Calculated properties

With DFT-HSE06, we obtain for oxygen vacancy (V_O) close to the interface between amorphous Al₂O₃ and amorphous InGaZn₄O₇ (0.2 Å deep in a-Al₂O₃, measured from interface 1) (remark: one site in one model; shallow levels aren't counted; a nearby site is lower; a lower state of another sort isn't counted; a lower structure may be missing) an only stable charge state within the gap of amorphous InGaZn₄O₇ of 2 e.
Calculations on aluminum substituting for zinc together with added hydrogen near the amorphous HfO₂/amorphous InGaZn₄O₇ interface (0.1 Å deep in a-InGaZn₄O₇, measured from interface 1) with DFT-HSE06 (remark: one site in one model; shallow levels aren't counted) yield an only stable charge state within the gap of amorphous InGaZn₄O₇ of 2 e.